Calculated properties

freestanding (111)-oriented monoclinic ZrO2 (P21/c) thin film with a thickness of 5 cation layers, HCl coverage of 3 per 49 Å² on each side; r2SCAN+rVV10 (remark: not checked against measurements; sensitive to the arrangement of H; the k-mesh can miss a band edge); bulk-referenced electron affinity (average of the two surfaces) 4.19 eV
bare W(100), one impact of a neutral 8 eV He atom, incident along the normal, on a line that passes 1.21 Å from W at the top and 1.58 Å from W at the top, slab at 0 K, at the moment of the greatest force on the projectile; r2SCAN molecular dynamics (remark: one trajectory, not a mean); force acting on the projectile 15.8 eV/Å; d(projectile–nearest W) 1.36 Å; instantaneous penetration depth of the projectile from the topmost host atom (negative above it) -0.45 Å; E_kin of the projectile 0.46 eV
gaseous Ta(NEt)F3, name: (ethylimido)trifluorotantalum; ωB97M-V without VV10//ωB97X-D3(BJ) (remark: not checked against measurements); mean electronic polarisability at zero frequency 10.7 Å³
amorphous InGaZnO4, O atom (bonded to 1 Ga and 3 Zn; 3.73 Å from the defect) at interstitial H (charge +1; as a hydroxyl; nearest metals Zn at 2.3 Å, Zn at 2.4 Å, Zn at 2.5 Å, In at 2.5 Å and In at 2.7 Å); r2SCAN (remark: not checked against measurements; a learned potential made the glass; without the cell's charged background, about 0.2 eV higher per unit of positive charge; with the core hole its sign may differ); initial-state O 1s binding energy relative to the average for oxygen in the defect-free film 0.35 eV; change in the atom's initial-state O 1s binding energy on introducing the defect 0.40 eV
atomic Rh adsorbed on Al/Rh-terminated RhAl(110); rev-vdW-DF2 (remark: this method missed its lab check); formation energy relative to Rh(s) 1.03 eV
Al(CH3CH(CH3)O)Cl2 adsorbed at the (110) face of Al3Ti with Al termination; rev-vdW-DF2 (remark: this method missed its lab check); adsorption energy (negative values indicate binding) -2.67 eV; formation energy relative to Al(s), CH4(g), H2O(g), HCl(g) and H2(g) -3.37 eV
non-crystalline Si3N4 with 4.3 surface NH2 and 4.3 surface NH per square nanometer, reaction N-H* + SiMe2(C2H4CF3)(NMe2) → N-SiMe2(C2H4CF3)* + HNMe2 (SiMe2(C2H4CF3)(NMe2) = (dimethylamino)dimethyl(3,3,3-trifluoropropyl)silane), A = 1.16 nm², P = 10 Pa; transition-state theory on rev-vdW-DF2//r2SCAN+rVV10 (remark: this method missed its lab check on sticking probabilities; its edge-sharing tetrahedra may be unusually reactive; one patch of a glass that a learned potential made; the slab has a lower form); log10 of net reaction events per site per second at 150 °C, disregarding competing reactions -11.5; log10 of net reaction events per site per second at 250 °C, disregarding competing reactions -10.0; log10 of net reaction events per site per second at 350 °C, disregarding competing reactions -9.0; log10 of net reaction events per site per second at 450 °C, disregarding competing reactions -8.3
Si2N2O (Cmc21), vacancy of N, charge 0, spin 1/2, about C1 symmetry, nucleus: Si with 1 O at 1.62 Å and 2 N at 1.72 to 1.74 Å, with the most spin; PBEsol on HSE06 geometries (remark: a lower, rearranged state exists; the state is in doubt); atomic spin population (Voronoi partitioning) 0.368 electrons